Calculated properties

1. TaNi3 [P63/mmc], V substituting for Ta, 1 in 6: r²SCAN+SOC density of states within about 0.4 eV of the Fermi level 0.572 states/eV per atom
2. Cu5CoTi6 [Cmm2]: DFT-HSE06 density of states within about 0.4 eV of the Fermi level 0.485 states/eV per atom
3. RuMoV2 [P4/mmm], neutral vanadium on the Ru site, 32-site supercell: DFT-r2SCAN density of states within about 0.4 eV of the Fermi level 0.576 states/eV per atom
4. Mo2WTa2Si3 [C2/c], neutral Mo on the Si site (next to 4 Mo, 2 Si and 4 Ta), 32-site supercell: DFT-HSE06 density of states within about 0.4 eV of the Fermi level 0.438 states/eV per atom
5. Rh5Mo3 [Amm2], neutral missing Rh atom (site 3 of 3), 32-site supercell: DFT-HSE06 density of states within about 0.4 eV of the Fermi level 0.609 states/eV per atom
6. GaFeHf4 [P4/mcc]: DFT-r2SCAN density of states within about 0.4 eV of the Fermi level 0.944 states/eV per atom
7. InCu2 [Fd-3m], Cd atom occupying an In lattice site, site fraction 1/8: DFT-r2SCAN (remark: doubtful) density of states within about 0.4 eV of the Fermi level 0.322 states/eV per atom
8. Y2In3 [Fdd2], Cd substituting for In (11-fold site), 1 in 18: DFT-HSE06 density of states within about 0.4 eV of the Fermi level 0.569 states/eV per atom